Computed values

LAK + Landauer transport run on C incorporated interstitially at a (101) twin boundary (TB) in MnP-type NiSi, solute coverage of 0.99 nm⁻² (remark: the same calculation in r2SCAN missed its lab check on pure metals' clean boundaries; a lower structure may exist; may not be converged) finished: added area-specific resistance vs. the undoped boundary = 0.4 fΩ m², specific resistance = 2.15 fΩ m², mean electron reflectivity = 57.1 %, specific Landauer conductance (per unit area) = 0.2654 ×10¹⁵ S/m²
r2SCAN+rVV10 run on O/Ag(100) with 12.0 O atoms nm⁻² adsorbed on the originally clean surface, reaction 1/2 O2(g) → O(surface), 1.33 nm² supercell (remark: this method missed its lab check; a rebuilt layer, which a real surface needn't reach) finished: average reaction energy from zero to this coverage = -0.62 eV, mean energy of reaction for raising the coverage from 9.0 per nm² to this value = -0.37 eV
r²SCAN run on amorphous Ga2O3, Ga atom (bonded to 4 O; to 5 O without the defect; 2.05 Å from the defect) at an O vacancy (charge 0; the missing O was bonded to 3 Ga; nearest metals Ga at 1.5 Å, Ga at 1.6 Å, Ga at 2.1 Å, Ga at 3.2 Å and Ga at 3.4 Å) (remark: not checked against measurements; a learned potential made the glass; with the core hole its sign may differ) finished: initial-state Ga 1s core-level binding energy shift relative to the Ga average in the defect-free film = 0.80 eV, Ga 1s binding energy shift in the initial-state approximation, relative to the same atom without the defect = 0.68 eV
optB88-vdW//rev-vdW-DF2 run on reaction Al(CH3)2Cl* → Al(CH3)2* + Cl* on Al-terminated RuAl(100) precovered with 2.5 Me-amd per nm², 1.61 nm² cell, Me-amd: N,N'-dimethylacetamidinate (remark: the same calculation in rev-vdW-DF2 missed its lab check on clean surfaces' barriers; the saddle has no imaginary mode on a rigid slab; the layer rearranges into a higher form than its reference, and a lower one may exist; any barrier to entering the layer is left out) finished: transition-state energy relative to the gas-phase reactant = -1.17 eV